Calculated properties

1. BiBr2Cl (Cmcm): the Wannier-Mott model (on r2SCAN's masses and permittivity) exciton radius in the hydrogenic Wannier-Mott model 9.4 Å, Wannier–Mott exciton Rydberg energy Ry* 0.132 eV
2. Y2ZrMoO8 (P4/nbm): a calculation of effective masses (r2SCAN on HSE06's structure, without spin-orbit coupling) r²SCAN mean hole effective mass m_h* 4.87 m_e, conduction-band density of states effective mass 3.50 m_e, minimum directional electron effective mass 2.45 m_e, m*_e along the heaviest axis 35.37 m_e, vertical energy gap from the conduction band edge to the next band up 0.20 eV, valence-band DOS effective mass 8.33 m_e
3. CsNbO2F2 (Amm2): HSE06 calculated smallest direct gap 5.18 eV
4. Pd3InH (Pm-3m): phonons alone in r2SCAN, at 300 K electronic mean free path ℓ at T = 300 K calculated with r²SCAN 27.2 nm
5. Li3DySb2 (P-3m1): PBEsol, quasi-harmonic to first order PBEsol coefficient of linear thermal expansion (CLTE) at 300 K, averaged over the three axes 19.9 10⁻⁶/K, PBEsol Grüneisen parameter γ at 300 K 1.51, (∂P/∂T)_V at 300 K from PBEsol 2.73 MPa/K
6. TlInBi (P6_3/mmc): r2SCAN total magnetic moment per atom 0.00 μB per atom
7. KLiSeO3 (Cmc2_1): r2SCAN total magnetic moment per atom 0.00 μB per atom
8. Lu2Pt (Pnma): r2SCAN+rVV10 formation energy -1.04 eV/atom
9. BaThTe4 (P-1): r2SCAN+rVV10 ρ 7.27 g/cm³, atomisation energy per atom 4.58 eV/atom, electronic DOS g(E_F) 0.045 per eV per atom
10. Sr8Sb4H2O (I4/mmm): r2SCAN+rVV10 total magnetic moment per atom 0.00 μB per atom
11. K2Zn2AlAs3 (Pm): HSE06 calculated electronic band gap 1.26 eV
12. TaNbO5 (P-1): r2SCAN+D4 formation energy -3.03 eV/atom
13. SmBiV2O8 (I-4m2): r2SCAN ρ 5.75 g/cm³, decomposition energy (negative if stable) 1 meV atom⁻¹
14. BaCu6P2 (I4/mmm): r2SCAN+rVV10 ρ 6.83 g/cm³, decomposition energy (negative if stable) 28 meV atom⁻¹, atomisation energy per atom 4.15 eV/atom, electronic DOS g(E_F) 0.46 per eV per atom
15. BePd2S3 (I-4m2), temperature: 300: Boltzmann equation in r2SCAN directionally averaged lattice contribution to the thermal conductivity at 300 K (DFT, r2SCAN) 39.7 W/m-K
16. Fe4(OH)F7 (P1): r2SCAN+U volume per atom 10.6 Å³/atom
17. ordered Rb0.5K0.5IO3 (R3): r2SCAN volume per atom 18.3 Å³/atom
18. BaCaCl8 (P-1): r2SCAN+rVV10 ρ 2.69 g/cm³, atomisation energy per atom 3.26 eV/atom
19. Ba3CaP2Br2 (Cm): evGW0 from r2SCAN minimum vertical QP gap in eigenvalue-only self-consistent GW with fixed W (evGW0) 2.68 eV
20. CuBr (Fm-3m): r2SCAN+rVV10 calculated electronic band gap 0.57 eV [experiment: CuBr (γ, F-43m): band gap 3.08 eV (0 K, direct)]
21. Mg7HgTa4O18 (P3): the Bethe-Salpeter equation (on r2SCAN's bands, from G0W0's gap) calculated optical gap (first bright exciton, based on the G₀W₀ band gap) 4.23 eV
22. YPtGa (Pnma): r2SCAN total magnetic moment per atom 0.00 μB per atom
23. HAsO2 (Pna2_1): r2SCAN+D4 total magnetic moment per atom 0.00 μB per atom
24. Ca3Mg2AgPb3 (P-6m2): r2SCAN formation energy -0.44 eV/atom